First-principles data

(0001) face of beta-Si3N4 carrying 6.0 NH2 sites and 6.0 NH sites per nm², band of the antisymmetric Si-N stretch of N bonded to two C and Si (mixed with the symmetric N-C stretch of CH3 bonded to N; one mode per cell) at the reacting site after the step N-H* + SiMe2(NMe2)2 → N-SiMe(NMe2)2* + CH4, 1.5 nm² cell by rev-vdW-DF2 (remark: such values missed their lab check in r2SCAN+rVV10; the product may have lower forms) → wave number (harmonic) 655 cm^-1